ScSbSe₃ (space group P2₁/c); r2SCAN+rVV10; ρ: 4.92 g cm⁻³; energy of cohesion: 4.10 eV per atom
MgCN₂ (magnesium carbodiimide) (space group I-42d); r2SCAN+rVV10; ρ: 3.52 g cm⁻³; decomposition energy (negative if stable): 538 meV per atom; energy of cohesion: 5.03 eV per atom
SiAs2 (space group Pnma); r2SCAN; ρ: 4.02 g cm⁻³; decomposition energy (negative if stable): -33 meV per atom; energy of cohesion: 3.58 eV per atom [expt.: SiAs2 (Pbam): density 4.3 g/cm³]
L12 Zr₃Al; r2SCAN; ρ: 5.95 g cm⁻³; decomposition energy (negative if stable): -11 meV per atom; energy of cohesion: 5.48 eV per atom; electronic DOS g(EF): 0.68 per eV per atom [expt.: density 5.971 g/cm³ (X-ray density)]
TiNb₃N₆ (space group P2₁/m); r2SCAN; ρ: 6.99 g cm⁻³; decomposition energy (negative if stable): 71 meV per atom; energy of cohesion: 6.47 eV per atom; electronic DOS g(EF): 0.15 per eV per atom
B13C3N12 (space group P-6); r2SCAN; ρ: 2.15 g cm⁻³; decomposition energy (negative if stable): 96 meV per atom; energy of cohesion: 6.83 eV per atom
LiRh2O4 (space group P2/m); r2SCAN; ρ: 6.05 g cm⁻³; decomposition energy (negative if stable): 79 meV per atom; energy of cohesion: 4.56 eV per atom; electronic DOS g(EF): 0.22 per eV per atom
SrLa2O4 (space group P3m1); r2SCAN+rVV10; ρ: 6.10 g cm⁻³; decomposition energy (negative if stable): 52 meV per atom; energy of cohesion: 6.60 eV per atom
Ca3V17O20 (space group R-3m); r2SCAN+U; ρ: 5.16 g cm⁻³; decomposition energy (negative if stable): 39 meV per atom
Zr₆CuAu₂ (space group I4/mmm); r2SCAN; ρ: 9.03 g cm⁻³; decomposition energy (negative if stable): 14 meV per atom; energy of cohesion: 5.33 eV per atom; electronic DOS g(EF): 0.54 per eV per atom
beta-dialuminum tritelluride; r2SCAN+D4; ρ: 4.31 g cm⁻³; decomposition energy (negative if stable): -22 meV per atom [expt.: Al2Te3 (hexagonal): density 4.5 g/cm³ (298 K)]
chalcopyrite BeGeAs₂; r2SCAN; ρ: 4.86 g cm⁻³; decomposition energy (negative if stable): -66 meV per atom; energy of cohesion: 3.60 eV per atom